Computed values

compound  space group  system  theory  remark  result  expt.
CuHgSeBr  Pmma  In_Hg (site 2 of 2), on 1 of 8 sublattice sites  r2SCAN meta-GGA  -  a 9.974 Å; length of lattice vector b 4.306 Å; lattice constant c 9.796 Å; doped-site bond distance d_avg, averaged over the 2 nearest neighbours 2.782 Å; atomic volume change ΔΩ/Ω0 0.493 %  -
Sc6Se5S  C2/m  -  r2SCAN meta-GGA  -  density of states within about 0.4 eV of the Fermi energy 0.324 states/eV per atom  -
Sr5As3  P63/mcm  Ge substituting for As, 1 in 12  r2SCAN+D3(BJ)-ATM  -  density of states within about 0.4 eV of the Fermi energy 0.242 states/eV per atom  -
MgY2HfO6  P21/c  -  r2SCAN+D3(BJ)  -  calculated electronic band gap 5.31 eV  -
SiTe2  P21/c  sheet, 2 layers  r2SCAN+D3(BJ)  -  VBM depth below vacuum 5.30 eV  -
MgZnO2  -  thin film exposing the (001) face, parent-cubic {110} orientation, thickness of about 12 Å, with replacement of the outermost zinc by copper  DFT (PBEsol)  -  magnetic moment per atom 0.08 μB/atom  -
LaAgZn2  Fm-3m  neutral v_Zn, supercell size: 32 atoms  AM05  -  density of states within about 0.4 eV of the Fermi energy 0.538 states/eV per atom  -
SrCaTe4  P4/nbm  (100) surface, 13.7 Å film  DFT-LDA  -  VBM depth below vacuum 4.82 eV  -
boron monoselenide (BSe)  R3m  two-dimensional structure, 1L nanosheet  r2SCAN meta-GGA  doubtful: it includes the strain energy of another functional's geometry  E_f -0.20 eV per atom  -
Sr2Pt3Sn  R-3m  Ba_Sr, on 1 of 8 sublattice sites  HSE03  -  density of states within about 0.4 eV of the Fermi energy 0.388 states/eV per atom  -
TaCo3  P63/mmc  -  DFT (PBEsol)  -  a 5.100 Å; lattice constant c 4.101 Å; density 12.86 g/cm^3; average nearest-neighbour interatomic distance 2.451 Å; shortest interatomic distance 2.418 Å  TaCo3 (α, Cu3Au type, Pm-3m): density 12.25 g/cm³ (X-ray density, metastable phase, X-ray diffraction)
gadolinium sesquisulfide (Gd2S3)  Pnma  Se_S (site 3 of 3), on 1 of 24 sublattice sites  DFT (PBEsol)  -  energy of substitution 0.56 eV  -
SnZn2HgS4  P-42m  -  r2SCAN+SOC  -  volume 24.1 A^3/atom  -
Zr2MoGe6  C222  neutral Mo_Zr, 36 atoms per supercell, pure elements as reference  SCAN  doubtful: it includes the strain energy of another functional's geometry  energy of formation 1.74 eV  -
Au8Al3  R-3c  Pb_Al (site 3 of 3), on 1 of 12 sublattice sites  r2SCAN+SOC  doubtful: it includes the strain energy of another functional's geometry  energy of substitution 2.00 eV  -
YRh2As2  P4/nmm  -  PET-MAD-S 1.6 (machine-learned potential)  -  E_f -0.95 eV per atom  -
V2MoB6  P6/mmm  -  mBEEF  -  density of states within about 0.4 eV of the Fermi energy 0.374 states/eV per atom  -
Rb2GeCl4Br2  I4/mmm  Se_Cl, on 1 of 16 sublattice sites  DD-r2SCANH  -  calculated widest gap in the density of states around EF 3.425 eV; calculated E_LUMO − E_HOMO 3.425 eV; total spin magnetic moment of the cell 1 Bohr magnetons; maximum site-projected spin moment 0.545 Bohr magnetons  -
(10-10) VRu3 surface  P6_3/mmc  slab thickness = 4.7 Å  r2SCAN meta-GGA  -  average nearest-neighbour interatomic distance 2.501 Å; distance between the top and bottom atomic planes of the slab 2.895 Å; shortest interatomic distance 2.488 Å  -
Ca2Pd2Ag  Immm  -  HSE06 hybrid DFT  -  calculated electronic band gap 0.00 eV  -
manganese(II) fluorosulfate (MnS2O6F2)  P-3  neutral v_S, supercell size: 33 atoms  r2SCAN+rVV10  doubtful  average outward displacement of the defect's nearest neighbors 0.056 Å; maximum host-atom displacement 1.547 Å  -
(010) Ca2AlBiO6 surface  P2_1/c  slab thickness = 8.4 Å  DFT-LDA  -  VBM depth below vacuum 6.24 eV  -
MnCuGa  -  (11-20) film, about 8 Å thick, with Ni for the outermost Cu  PBEsol+DMFT  -  largest persistent d-electron local moment in the paramagnet 3.592 Bohr magnetons; highest instantaneous on-site magnetic moment of the d electrons 3.727 Bohr magnetons  -
Rh2Sb  Pnma  neutral v_Sb, supercell size: 24 atoms  DFT-LDA  -  density of states within about 0.4 eV of the Fermi energy 0.881 states/eV per atom  -
(010) HgZnS2 surface  Pmc2_1  slab thickness = 13.8 Å  HSE06 hybrid DFT  -  average nearest-neighbour interatomic distance 2.389 Å; distance between the top and bottom atomic planes of the slab 11.76 Å; shortest interatomic distance 2.355 Å  -
Co3Pt4Ni  I4/mmm  -  MACE-MPA-0 (machine-learned potential)  -  lowest ω_opt(Γ) (< 0 if imaginary) 79.85 cm^-1  -
Sr2AlGeBi  P2_1/m  -  N12  -  E_f -0.42 eV per atom  -
Rb2LiAlH6  P-3m1  neutral v_Li, 60 atoms per supercell, pure elements as reference  BEEF-vdW  doubtful: it includes the strain energy of another functional's geometry  energy of formation 2.87 eV  -
Mg4Pd3  R-3  Cu substituting for Pd, 1 in 12  DFT-LDA  doubtful: it includes the strain energy of another functional's geometry  energy of substitution 1.32 eV  -
Mg2BrI3  Pm  neutral O_i, supercell size: 24 atoms  r2SCAN+D3(BJ)  -  maximum host-atom displacement 0.583 Å  -
Nb4GaSb2  I4/mcm  -  r2SCAN meta-GGA  -  a 10.48 Å; lattice constant c 4.981 Å; density 8.311 g/cm^3; average nearest-neighbour interatomic distance 2.709 Å; shortest interatomic distance 2.491 Å  -
SrVZnF6  P312  (11-20) surface, 10.8 Å film  HISS  -  calculated electronic band gap 3.74 eV  -